First-principles data

| Compound | Symmetry | Case | Theory | Result |
|---|---|---|---|---|
| orthorhombic TiV₂NbSi₈ | #25 | +2% biaxial strain in the (001) plane, other dimensions held | PET-OMat-S (machine-learned potential) | energy relative to the unstrained cell 12.98 meV/atom; mean in-plane stress, positive in tension 7.120 GPa |
| monoclinic MgCd₂ | #12 | +2% biaxial strain in the (001) plane | MACE-MPA-0 (machine-learned potential) | energy relative to the unstrained cell 2.774 meV/atom; mean in-plane stress, positive in tension 0.976 GPa |
| 10H-SiC | P3m1 | +2% uniaxial strain along [1-100], other dimensions held | GFN1-xTB (tight binding) | energy relative to the unstrained cell 5.477 meV/atom; uniaxial stress, positive in tension 7.672 GPa |
| rhombohedral nickel subsulfide | - | +3.6% biaxial strain in the (11-20) plane, other dimensions held | PET-MAD-S 1.6 (machine-learned potential) | energy relative to the unstrained cell 28.76 meV/atom; mean in-plane stress, positive in tension 8.901 GPa |